1. Sb_n cluster (n = 3) on a clean wurtzite ZnO(10-10) slab, lowest-lying isomer found, unreacted with the support: rev-vdW-DF2 (remark: the same calculation in r2SCAN+rVV10 missed its lab check) binding energy per atom against isolated adatoms (positive if bound) 0.83 eV, energy to detach one atom as an isolated adatom 0.86 eV, binding energy per atom against free atoms (positive if bound) 2.75 eV
2. 6-atom Cu cluster on clean Si(100), p(2×2) asymmetric-dimer reconstruction, lowest-lying isomer found, unreacted with the support: HSE06+D3(BJ)//r2SCAN+rVV10 (remark: the same calculation in r2SCAN+rVV10 missed its lab check; may include a change of the surface itself; an atom lies within the surface; includes the cost of raising sunken adatoms to the surface; the intact adatom is only metastable) binding energy per atom against isolated adatoms (positive if bound) 0.32 eV
3. Fe2 cluster on Cu(100), lowest-lying isomer found, unreacted with the support: RPBE (remark: the same calculation in r2SCAN+rVV10 missed its lab check) binding energy per atom against isolated adatoms (positive if bound) 0.44 eV, energy to detach one atom as an isolated adatom 0.89 eV, energy per atom relative to the bulk metal 1.33 eV, binding energy per atom against free atoms (positive if bound) 2.94 eV
4. 5-atom magnesium nucleus on the clean ZrN(100) surface, lowest-lying isomer found, unreacted with the support: RPBE (remark: the same calculation in r2SCAN+rVV10 missed its lab check; a larger cell may hold a lower, longer shape) binding energy per atom against isolated adatoms (positive if bound) 0.44 eV, energy per atom relative to the bulk metal 0.29 eV, binding energy per atom against free atoms (positive if bound) 1.05 eV, energy to split into adsorbed clusters of 3 and 2 atoms 0.95 eV
5. a 3-atom Nb cluster on Rh(111), lowest form found, unreacted with the surface: r2SCAN+rVV10 (remark: this method missed its lab check; the slab's magnetism may be an artefact) binding energy per atom against isolated adatoms (positive if bound) -0.25 eV, energy to detach one atom as an isolated adatom -0.35 eV, energy per atom relative to the bulk metal 0.19 eV, binding energy per atom against free atoms (positive if bound) 6.57 eV
6. Sb_3/TiO2(110) (rutile, clean surface), lowest-lying isomer found, unreacted with the support: PBEsol (remark: the same calculation in r2SCAN+rVV10 missed its lab check; depends on the slab's thickness) binding energy per atom against isolated adatoms (positive if bound) 1.02 eV, energy to detach one atom as an isolated adatom 1.96 eV, binding energy per atom against free atoms (positive if bound) 2.62 eV
7. supported 3-atom Bi cluster on hydroxylated m-HfO2(-111) bearing 2.3 terminal and 2.3 bridging OH groups per square nanometre, lowest-lying isomer found, unreacted with the support: r2SCAN+rVV10 (remark: this method missed its lab check) binding energy per atom against isolated adatoms (positive if bound) 1.21 eV, energy to detach one atom as an isolated adatom 1.60 eV, binding energy per atom against free atoms (positive if bound) 1.88 eV
8. Nb_2 on tetragonal W2N (β-Mo2N type), clean (001) surface, lowest-lying isomer found, unreacted with the support: r2SCAN+rVV10 (remark: this method missed its lab check; rests on an intact structure that is metastable against reacting with the surface; the slab's magnetism may be an artefact; the surface is metastable, as it has a lower form) binding energy per atom against isolated adatoms (positive if bound) 0.19 eV, energy to detach one atom as an isolated adatom 0.39 eV, energy per atom relative to the bulk metal 0.94 eV, binding energy per atom against free atoms (positive if bound) 5.82 eV
9. 6-atom magnesium nucleus on the clean RuO2(110) surface, lowest-lying isomer found, unreacted with the support: PBEsol (remark: the same calculation in r2SCAN+rVV10 missed its lab check; a larger cell may hold a lower, longer shape; rests on an intact structure that is metastable against reacting with the surface; the slab's magnetism may be an artefact) binding energy per atom against isolated adatoms (positive if bound) -0.10 eV, energy per atom relative to the bulk metal -1.19 eV, binding energy per atom against free atoms (positive if bound) 2.91 eV, energy to split into adsorbed clusters of 4 and 2 atoms -1.19 eV, energy to split into adsorbed clusters of 3 and 3 atoms -0.86 eV
10. In_3 cluster on monolayer MoSe2, lowest-lying isomer found, unreacted with the support: r2SCAN+rVV10 (remark: this method missed its lab check) binding energy per atom against isolated adatoms (positive if bound) 0.32 eV, energy to detach one atom as an isolated adatom 0.65 eV, binding energy per atom against free atoms (positive if bound) 1.54 eV
11. a 2-atom Nb cluster on bare β-Si3N4(0001), lowest form found, unreacted with the surface: HSE06+D3(BJ)//r2SCAN+rVV10 (remark: the same calculation in r2SCAN+rVV10 missed its lab check; an atom lies within the surface; rests on an intact structure that is metastable against reacting with the surface; the surface is metastable, as it has a lower form) binding energy per atom against isolated adatoms (positive if bound) -0.12 eV, energy to detach one atom as an isolated adatom -0.24 eV
12. Mg5 cluster on Mo(110), lowest-lying isomer found, unreacted with the support: RPBE (remark: the same calculation in r2SCAN+rVV10 missed its lab check) binding energy per atom against isolated adatoms (positive if bound) 0.12 eV, energy per atom relative to the bulk metal -0.48 eV, binding energy per atom against free atoms (positive if bound) 1.81 eV, energy to split into adsorbed clusters of 3 and 2 atoms 0.25 eV
13. Bi ad-cluster of 6 atoms on a freestanding MoS2 sheet one layer thick, lacking one in 16 of its top S atoms, lowest-lying isomer found, unreacted with the support: PBEsol (remark: the same calculation in r2SCAN+rVV10 missed its lab check; each separated part has a vacancy of its own) binding energy per atom against isolated adatoms (positive if bound) -0.66 eV, energy to detach one atom as an isolated adatom -0.52 eV, energy to split into adsorbed clusters of 4 and 2 atoms 0.91 eV, energy to split into adsorbed clusters of 3 and 3 atoms 1.71 eV
14. Mg3 cluster on Pt(111), lowest-lying isomer found, unreacted with the support: r2SCAN+rVV10 (remark: this method missed its lab check; the program warned about an electronic state) binding energy per atom against isolated adatoms (positive if bound) -0.18 eV, energy to detach one atom as an isolated adatom -0.26 eV, energy per atom relative to the bulk metal -1.51 eV, binding energy per atom against free atoms (positive if bound) 3.33 eV
15. Sn_5 on clean C54 TiSi2(001), lowest-lying isomer found, unreacted with the support: r2SCAN+rVV10 (remark: this method missed its lab check; rests on an intact structure that is metastable against reacting with the surface; the thin slab distorts; the surface is metastable, as it has a lower form) binding energy per atom against isolated adatoms (positive if bound) -0.13 eV, energy to detach one atom as an isolated adatom -0.12 eV, binding energy per atom against free atoms (positive if bound) 3.98 eV, energy to split into adsorbed clusters of 3 and 2 atoms -0.06 eV
16. 4-atom silver nucleus on the clean RuAl(110) surface, lowest-lying isomer found, unreacted with the support: PBEsol (remark: the same calculation in r2SCAN+rVV10 missed its lab check) binding energy per atom against isolated adatoms (positive if bound) 0.24 eV, energy to detach one atom as an isolated adatom 0.42 eV, energy per atom relative to the bulk metal 0.06 eV, binding energy per atom against free atoms (positive if bound) 3.03 eV, energy to split into adsorbed clusters of 2 and 2 atoms 0.43 eV
17. 5-atom Ir cluster on the bare m-ZrO2(-111) surface, lowest-lying isomer found, unreacted with the support: r2SCAN+rVV10 (remark: this method missed its lab check; rests on an intact structure that is metastable against reacting with the surface) binding energy per atom against isolated adatoms (positive if bound) 1.98 eV, energy to detach one atom as an isolated adatom 2.62 eV, energy to split into adsorbed clusters of 3 and 2 atoms 2.88 eV
18. Sn3 on θ-TaN(0001) terminated by a full NH layer in place of the next N, lowest-lying isomer found, unreacted with the support: RPBE (remark: the same calculation in r2SCAN+rVV10 missed its lab check; an idealized termination) binding energy per atom against isolated adatoms (positive if bound) -0.31 eV, energy to detach one atom as an isolated adatom -0.08 eV, binding energy per atom against free atoms (positive if bound) 1.51 eV
19. a 3-atom Re cluster on bare InP(110), lowest form found, including any reaction with the surface: rev-vdW-DF2 (remark: the same calculation in r2SCAN+rVV10 missed its lab check; may include a change of the surface itself; an atom lies within the surface; it reacts with the surface, and a lower structure may well be missing) binding energy per atom against isolated adatoms (positive if bound) 1.25 eV, energy per atom relative to the bulk metal 1.76 eV, binding energy per atom against free atoms (positive if bound) 6.32 eV
20. adsorbed Fe4 cluster on the basal plane of monolayer 1T-HfS2, lowest-lying isomer found, unreacted with the support: r2SCAN+rVV10 (remark: this method missed its lab check) binding energy per atom against isolated adatoms (positive if bound) -0.38 eV, energy to detach one atom as an isolated adatom -0.36 eV, energy per atom relative to the bulk metal 1.65 eV, binding energy per atom against free atoms (positive if bound) 3.23 eV
21. a 2-atom In cluster on W(110), with half a layer of O in threefold hollows (2×1), lowest form found, unreacted with the surface: PBEsol (remark: the same calculation in r2SCAN+rVV10 missed its lab check) binding energy per atom against isolated adatoms (positive if bound) 0.07 eV, energy to detach one atom as an isolated adatom 0.14 eV, binding energy per atom against free atoms (positive if bound) 2.81 eV
22. 4-atom bismuth nucleus on the clean MgO(100) surface, lowest-lying isomer found, unreacted with the support: rev-vdW-DF2 (remark: the same calculation in r2SCAN+rVV10 missed its lab check) binding energy per atom against isolated adatoms (positive if bound) 1.88 eV, energy to detach one atom as an isolated adatom 2.96 eV, binding energy per atom against free atoms (positive if bound) 2.40 eV, energy to split into adsorbed clusters of 2 and 2 atoms 2.64 eV
23. adsorbed Ru2 cluster on an α-cristobalite SiO2(101) slab with areal densities of 2.4 nm⁻² for OSi(CH3)3 and 2.4 nm⁻² for OH, lowest-lying isomer found, unreacted with the support: r2SCAN+rVV10 (remark: this method missed its lab check; may include a change of the surface itself; an atom lies within the surface; rests on an intact structure that is metastable against reacting with the surface; the flat form isn't level) binding energy per atom against isolated adatoms (positive if bound) 1.12 eV, energy to detach one atom as an isolated adatom 2.24 eV, energy per atom relative to the bulk metal 4.63 eV, binding energy per atom against free atoms (positive if bound) 2.04 eV
24. W_4 cluster on monolayer WS2, lowest-lying isomer found, unreacted with the support: r2SCAN+rVV10 (remark: this method missed its lab check; the intact adatom is only metastable; rests on an intact structure that is metastable against reacting with the surface) binding energy per atom against isolated adatoms (positive if bound) 2.97 eV, energy to detach one atom as an isolated adatom 5.12 eV